DFT results

reaction MoO2Br2(g) + 5/2 Si2H6(g) → MoSi2(s) + SiBr2(g) + 2 SiO(g) + 15/2 H2(g) by rev-vdW-DF2 (remark: this method missed its lab check, putting depositions too far uphill) -> reaction energy from total electronic energies 0.94 eV, Gibbs free energy change at 200 °C for gaseous reactants and products each at 1 bar -3.21 eV, Gibbs free energy change at 300 °C for gaseous reactants and products each at 1 bar -4.00 eV, Gibbs free energy change at 400 °C for gaseous reactants and products each at 1 bar -4.78 eV
an O vacancy near the interface of amorphous HfO2 on amorphous Al2O3, 0.3 Å into the amorphous Al2O3 from interface 2, at a site bonded to 1 Al + 2 Hf by TASK (remark: one site in one model; the glass itself may hold the carrier; the defect moves or rebonds away from this site; not converged with the cell's size; a lower structure may be missing; the same calculation in HSE06 missed its lab check) -> ε(+2/0) − E_VBM, a-HfO2 4.47 eV
the reaction COOH* → CO* + OH* on Mo(321) by rev-vdW-DF2 (remark: this method missed its lab check) -> intrinsic activation energy of the surface step, from the adsorbed reactant 0.47 eV
a-Si3N4 with 4.3 NH2 sites and 4.3 NH sites per nm² of surface, Hf atom (in C6H18HfN3; bonded to 3 N, and to 2 N of the surface) of the adsorbed product of the step N-H* + Hf(NMe2)4 → N-Hf(NMe2)3* + HNMe2, coverage 0.86 per nm² by HSE06 ΔSCF on r2SCAN+rVV10 geometries (remark: its lab check passed, but had no case like this; one small patch, and a learned potential made the glass; the surface is metastable, as it has a lower form; its calibration, in a metal, may not carry over; the product may have lower forms; less sure for a transition metal in a compound) -> Hf 4f7/2 binding energy (referenced to the vacuum level of the adsorbate-free surface, calibrated to one measured line) 19.76 eV
S impurity at an interstitial site in the Σ75 asymmetric GB of fcc Cu, θ = 52.2°, (3 -4 0)/(2 -11 10), site ranked 33 of 62 from the most stable by a learned potential, 1.04 solute atoms per nm² by r2SCAN + Landauer transport (remark: this method missed its lab check on pure metals' clean boundaries; the solute changed the boundary's structure) -> RA_doped − RA_clean 0.109 fΩ m², specific resistance (resistance × area) 0.305 fΩ m², mean electron reflection probability 26.3 %, area-normalized Landauer conductance 0.8613 ×10¹⁵ S/m²
the gas-phase reaction Rh(MeCp)(C2H4)2 → Rh(C2H4)2 + MeCp by a collision-limit estimate on ωB97M-V//PBE0-D3(BJ) (remark: not checked against measurements; unsure, as CCSD(T) disagrees) -> log10 of the upper-bound first-order rate constant (s⁻¹) in the high-pressure limit at 200 °C -15.0, log10 of the upper-bound first-order rate constant (s⁻¹) in the high-pressure limit at 300 °C -8.8, log10 of the upper-bound first-order rate constant (s⁻¹) in the high-pressure limit at 400 °C -4.5
CrB-type HfAl, axes a < c < b by PBEsol + Boltzmann transport with electron-phonon scattering (remark: the same calculation in r2SCAN missed its lab check) -> ρ_ph along the a axis at 295 K 16.4 μΩ-cm, electrical resistivity due to phonon scattering at 295 K, current along b 48.7 μΩ-cm, phonon-limited electrical resistivity along c at 295 K 39.0 μΩ-cm, phonon-limited electrical resistivity at 295 K from the direction-averaged conductivity 28.0 μΩ-cm, electron mean free path λ at 295 K, from the ρλ product and the phonon-limited resistivity 4.58 nm
methylated silica glass (SiCOH) with three Si atoms for every two methyl groups (simulation cell Si27C18O45H54), reaction Si-CH3 + H2O → Si-OH + CH4 of one molecule with one Si-CH3 bond, at the bond with the lowest transition state found by r2SCAN on r2SCAN+rVV10 geometries (remark: barely checked against measurements; the glass is a bond-switching model; probably about 0.2 eV too low, to judge by coupled cluster on molecules) -> barrier to reaction from the molecule's energetically most favourable state beside the bond 1.99 eV
α-quartz SiO2 in P3221, niobium substitutional on silicon (Nb(Si)) by r2SCAN with HSE06 band edges (remark: this method missed its lab check) -> upper limit of the stable charge-state range 1 e, lowest stable defect charge state -2 e
CCCHCCF2* → CCCHCCF* + F* on the Al-terminated θ-CuAl2(001) surface by rev-vdW-DF2 (remark: this method missed its lab check) -> intrinsic activation energy of the surface step, from the adsorbed reactant 0.27 eV
bare tantalum(110), MoCl5 adsorbed, 1.23 nm² cell by rev-vdW-DF2//r2SCAN+rVV10 (remark: this method missed its lab check on desorption; a lower, reacted state exists) -> non-dissociative adsorption energy (negative if bound) -7.77 eV
amorphous InGaZnO4 of low density (4.75 g/cm³), O atom (bonded to 2 In and 1 Ga at 1.81 to 2.37 Å), defect-free, quenched sample 2 by DFT-r2SCAN (remark: such values missed their lab check; a learned potential made the glass) -> NQCC C_Q for ¹⁷O -4.24 MHz, η_Q 0.86
GaAs in F-43m, Na in an interstitial site at the coherent twin boundary with (111) twin plane, a rotation twin, charge +1, relative to its lowest site in the bulk on the polar fault's lower-energy side by r2SCAN (VASP) (remark: not checked against measurements; uncertain by about 0.005 eV from the potential step across the fault) -> site energy at 0.1 Å from the fault center toward the anion face, next to 3 As and 3 Ga -0.434 eV, site energy at 2.9 Å from the fault center toward the cation face, next to 4 Ga and 6 As -0.015 eV, site energy at 2.9 Å from the fault center toward the anion face, next to 4 As 0.152 eV, site energy at 3.7 Å from the fault center toward the anion face, next to 4 Ga and 6 As -0.011 eV, defect site energy at a distance of 3.7 Å from the central plane of the fault in the cation-face direction (coordination: 4 As) 0.156 eV, site energy at 6.2 Å from the fault center toward the anion face, next to 4 As 0.164 eV
amorphous In-Ga-Zn oxide (In:Ga:Zn = 1:3:6), O atom (bonded to 1 Ga and 3 Zn at 1.87 to 2.13 Å), defect-free, quenched sample 4 by DFT-r2SCAN (remark: such values missed their lab check; a learned potential made the glass) -> NQCC C_Q for ¹⁷O 0.78 MHz, η_Q 0.76
amorphous oxide with a metal composition of In:Ga:Zn = 2:1:3, O atom (bonded to 3 In and 1 Zn at 2.01 to 2.37 Å), defect-free, quenched sample 2 by DFT-r2SCAN (remark: such values missed their lab check; a learned potential made the glass) -> NQCC C_Q for ¹⁷O 2.38 MHz, η_Q 0.89
wurtzite GaN in P63mc, interstitial platinum (Pt(i)), net spin 0 μB at charge +4 and 1 μB at charge +3 by HISS (remark: one charge is never the lowest (negative U); the carrier changes its orbital on the way; from an extrapolated curve; such barriers missed their lab check, and real ones can be far lower) -> classical activation energy for electron capture at charge +4, from the CC diagram 1.78 eV